Task: estimate the r2SCAN result for one argon atom introduced into the amorphous Ta2N structure (in one cell, at the highest saddle of the easiest endless path, with nearby atoms Ta 2.42, Ta 2.44, Ta 2.51, N 2.58, N 2.59, N 2.61, Ta 2.72, Ta 3.01, Ta 3.01 Å away) (remark: a learned potential made the glass; no mode is imaginary here, as the unstable one also moves the host).
Answer: lowest of the three local vibrational mode (LVM) frequencies of Ar in the frozen host 177 cm-1, Ar vibrational frequency (host atoms fixed, middle of three modes) 304 cm-1 and argon vibrational wavenumber in the fixed host (highest of three modes) 348 cm-1